Simulation summary

compound  space group  method  result
orthorhombic C₂NF₃  Pnma  HSE06+D3  computed least direct gap 9.19 eV; density 1.61 g/cm³; energy above competing phases 366 meV/atom
orthorhombic GaNiCoAs  Pmn2₁  r2SCAN meta-GGA  bulk modulus 144 GPa